Simulation summary

Q: What does PBE give for ordered Ta0.5Nb0.5C (R-3m) (+2.25% uniaxial strain along [0001])?
A: The average volume per atom is 11.3 Å3/atom.

Q: What does r2SCAN give for NbWSi4 (C2/m)?
A: The minimum first-shell distance around Si is 2.628 angstrom and the longest Si–neighbour distance in the first coordination sphere is 2.696 angstrom.

Task: estimate the LAK result for SnAl2PbO6 (Imm2).
Answer: computed E_g (direct) 2.402 eV

Q: What does PBE give for ordered Sn0.5Si0.5O2 (C2) (-2.4% biaxial strain in the (010) plane)?
A: The electron effective mass is 0.63 m0.